Computed values

Q: What does PBEsol give for S substituting for Te in ScPd5Te (P4/mmm) (1 in 4)?
A: The ΔE_sub is 0.27 eV.

Task: estimate the WC result for a (11-20)-oriented ScZrN2 surface (R-3m) (d_slab = 4.8 Å).
Answer: electron work function 2.10 eV

Q: What does HSE06 give for tin on the indium site (Sn_In) in InPS2Se2 (P1) (1-in-6 replacement)?
A: The calculated widest band gap in the vicinity of the Fermi level is 1.323 eV and the calculated E_gap (HOMO-LUMO) is 0.000 eV.

Q: What does MS0 give for zirconium on the molybdenum site (Zr_Mo) (site 1 of 2) in MoN (P31c) (1-in-16 replacement)?
A: The density of states N(E) averaged over approximately E_F ± 0.4 eV is 0.423 states/eV per atom.

Q: What does r2SCAN give for a (1 1 0)-oriented RhPt4Al5 surface (P4/m) (d_slab = 14.3 Å)?
A: The γ_surf is 1.73 J/m2.

Q: What does PBEsol give for the (11-20) surface of BaLaAl2Ge2 (P-3m1) (6.4 Å film)?
A: The electron work function is 3.67 eV.

Q: What does PBEsol give for SmS2 (P21/c)?
A: The net magnetization is 1.71 μ_B/atom.

Task: estimate the r2SCAN result for MgAgCu (P4/nmm).
Answer: density of states N(E) averaged over approximately E_F ± 0.2 eV 0.296 states/eV per atom

Task: estimate the HSE06 result for a film with its surfaces parallel to the (100) planes of TiNiSi2 (ca. 11 Å thick, in the ordered crystal's own setting, outermost Ti sites occupied by Zr).
Answer: density of states N(E) averaged over approximately E_F ± 0.2 eV 0.460 states/eV per atom

Q: What does SOGGA give for tin on the gallium site (Sn_Ga) in LaRh2GaGe (I4mm) (1-in-5 replacement) (remark: doubtful: it includes the strain energy of another functional's geometry)?
A: The ΔE_sub is 0.33 eV.

Q: What does PBEsol give for a neutral sulfur-on-aluminum antisite (S_Al) in CaCu2AlS4 (I-42m) (cell size N_atoms = 32)?
A: The density of states N(E) averaged over approximately E_F ± 0.4 eV is 0.272 states/eV per atom.

Task: estimate the r2SCAN result for a (10-10)-oriented hexagonal Laves phase NbCr2 surface (d_slab = 8.4 Å).
Answer: electron work function 4.04 eV

Q: What does r²SCAN+D3(BJ)-ATM give for a (1 0 1)-oriented alpha-NaAlH4 surface (d_slab = 4.5 Å)?
A: The valence band maximum below the vacuum level is 6.76 eV.

Task: estimate the r2SCAN result for TaNb3W3 (Cmcm).
Answer: volume 17.0 A^3/atom

Task: estimate the PBEsol result for the (110) surface of Co2Ni2GeSi3 (Fmm2) (4.4 Å film).
Answer: calculated E_g 0.00 eV

Q: What does MACE-MPA-0 (machine-learned potential) give for In2Al3PAs4 (Cm)?
A: The shear modulus (VRH average) is 29.71 GPa, the E_Hill is 78.18 GPa, the ν_VRH is 0.316, the estimated Vickers hardness (empirical correlation) is 4.486 GPa, the polycrystalline longitudinal sound velocity is 5.092 km/s and the polycrystalline transverse sound velocity is 2.642 km/s.

Task: estimate the HSE06 result for a (1 1 0)-oriented MgZrPdCu surface (F-43m) (d_slab = 13.6 Å).
Answer: density of states N(E) averaged over approximately E_F ± 0.2 eV 0.616 states/eV per atom

Q: What does PBEsol+D3 give for an isolated sheet of ordered Sn0.5Ge0.5S0.75Se1.25 (Pm) (3-layer) (remark: doubtful)?
A: The valence band maximum below the vacuum level is 6.11 eV.

Q: What does HSE06 give for a (0001)-oriented La3Co3Bi surface (P63/m) (d_slab = 10.6 Å)?
A: The electron work function is 2.75 eV.

Q: What does PBEsol give for the (010) surface of Hf2CoSn (P21/m) (3.6 Å film)?
A: The density of states N(E) averaged over approximately E_F ± 0.2 eV is 0.927 states/eV per atom.

Task: estimate the r2SCAN result for a (0 0 1)-oriented γ-LiFeO2 surface (I41/amd) (d_slab = 6.1 Å).
Answer: electron work function 4.50 eV

Task: estimate the r²SCAN+D3(BJ)-ATM result for SnAgAuInBi (P3m1) (remark: doubtful: the cell and its end members may not have kept one structure).
Answer: energy relative to the composition-weighted average of SnAu2InBi and SnAg2InBi in their P3m1 forms 82.61 meV/atom

Q: What does vdW-DF2 give for Cr substituting for Bi in MgBi2O6 (P42/mnm) (1 in 8) (remark: doubtful: it includes the strain energy of another functional's geometry)?
A: The ΔE_sub is -3.03 eV.

Task: estimate the LDA result for a (10-10)-oriented Sc2C surface (P-3m1) (d_slab = 14.2 Å) (remark: doubtful: it includes the strain energy of another functional's geometry).
Answer: γ_surf 1.85 J/m2

Task: estimate the PET-OMat-S (machine-learned potential) result for Co3AlSi5 (C2/c).
Answer: min. optical phonon freq. at Γ (imag. as negative) 130.8 cm-1

Q: What does rSCAN give for V8Pd (I4/mmm)?
A: The density of states N(E) averaged over approximately E_F ± 0.4 eV is 1.093 states/eV per atom.

Q: What does GAM give for the (101) surface of Nb8Ru (I4/mmm) (12.3 Å film) (remark: doubtful: it includes the strain energy of another functional's geometry)?
A: The γ_surf is 3.10 J/m2.

Q: What does HSE06 give for a film with its surfaces parallel to the (100) planes of CeCoGe3 (≈11-Å-thick layer)?
A: The density of states N(E) averaged over approximately E_F ± 0.2 eV is 0.460 states/eV per atom.

Q: What does PET-OMat-S (machine-learned potential) give for the (0001) surface of Pt2Cu (P63/mmc) (19.7 Å film)?
A: The γ_surf is 0.97 J/m2.

Q: What does MACE-MPA-0 (machine-learned potential) give for substitutional iridium (Ir_Rh) in Rh (1-in-27 replacement)?
A: The ΔE_sub is -0.06 eV.

Task: estimate the HSE06 result for a (1 1 0)-oriented In2MnZr2Se6 surface (C2/m) (d_slab = 10.9 Å).
Answer: calculated E_g 1.17 eV

Q: What does HSE06 give for a neutral silver-on-niobium antisite (Ag_Nb) in a sheet of TaNbAgS4 (cell size N_atoms = 28) (remark: doubtful)?
A: The electron work function is 5.49 eV.